Si, B(Si)–Ge(Si) center, trigonal C_3v center, charge q = -1 | PBEsol at r2SCAN's lattice | average B–Si bond length (3 bonds of the defect B, 64-site supercell, single k-point) 2.072 Å